{"formula": "gallium phosphide (GaP)", "case": "Mn-for-Ga substitution (Mn_Ga), charge 0, spin 2, about C3v symmetry, nucleus: P with 3 Ga at 2.34 to 2.35 Å and 1 Mn at 2.40 Å, 2.4 Å from the atom with the most spin, mean of 3 alike", "xc": "PBEsol on HSE06 geometries", "remark": "the isotropic part lacks core polarization; in a test radical the isotropic part was over 25% off the all-electron value", "isotropic ³¹P hyperfine coupling constant [MHz]": -0.76, "³¹P anisotropic hyperfine coupling constant b (A∥ = a + 2b) [MHz]": -2.79}